Simulation summary

SevenNet-l3i5+D3(BJ) (machine-learned potential) gives Mg4ZnSeTe4 (Cm) (+1.5% biaxial strain in the (001) plane) an E_strain of 2.142 meV per atom and a mean in-plane stress σ∥ (positive = tensile) of 0.743 GPa.
PET-OMat-S (machine-learned potential) gives Al3Cu2HfNiSc2 (Amm2) (+2.4% isotropic strain within the (001) plane) an E_strain of 9.661 meV per atom and a mean in-plane stress σ∥ (positive = tensile) of 3.761 GPa.
PET-OMAD-S (machine-learned potential) predicts that PtS (P42/m) (-2% biaxial strain in the (100) plane) has an E_strain of 9.183 meV per atom and a mean in-plane stress σ∥ (positive = tensile) of -4.455 GPa.
rev-vdW-DF2 gives Ge2NiPd (P2_1/m) (ε_[001] = -3.6%, uniaxial) (remark: doubtful) an E_strain of 6.151 meV per atom.
DFT-PBEsol predicts that Ag2S3SeSnSr (P1) (ε_[010] = -1.5%, uniaxial) has an E_strain of 0.632 meV per atom and a uniaxial stress (+ tensile, − compressive) of -0.520 GPa.
DFT-r2SCAN predicts that Hg6Mg2S5Se3 (P3m1) (-2.4% isotropic strain within the (11-20) plane) has an E_strain of 6.303 meV per atom and a mean in-plane stress σ∥ (positive = tensile) of -1.535 GPa.
SevenNet-0 (machine-learned potential) gives B7NP6 (I-4m2) (+1.5% isotropic strain within the (001) plane) an E_strain of 3.026 meV per atom and a mean in-plane stress σ∥ (positive = tensile) of 2.985 GPa.
PET-OMat-S (machine-learned potential) gives open-framework silicon (Si24) (ε_[001] = +1.6%, uniaxial) an E_strain of 2.067 meV per atom and a uniaxial stress (+ tensile, − compressive) of 1.904 GPa.